| Compound | Symmetry | Theory | Distance from vanadium to the furthest atom in its first coordination sphere [Å] |
|---|---|---|---|
| V6MnCo | Cmmm | r2SCAN | 2.963 |